DFT results

A neutral Na-on-K antisite in KNa2 (P63/mmc) (36-atom cell) was studied in r2SCAN, where its mean outward shift of the defect site's first shell of neighbours equals -0.067 Å and its largest shift of a host atom equals 0.076 Å.
Neutral V_{Te} in PuNTe (P4/nmm) (24-atom cell) was studied in rVV10, where its mean outward shift of the defect site's first shell of neighbours equals -0.050 Å and its largest shift of a host atom equals 0.193 Å.